Computed values

Al3BSb3As (Amm2) | LDA | energy of formation 0.0 eV/atom
Li2RuZnC6N6 (Fm-3m) | MACE-MPA-0 (machine-learned potential) | energy of formation 0.1 eV/atom
AuMgBa (P4/nmm) | HSE06 (remark: doubtful: it includes the strain energy of another functional's geometry) | energy of formation -0.5 eV/atom
WAlInO6 (P-31c) | r2SCAN+D3(BJ)-ATM | energy of formation -2.5 eV/atom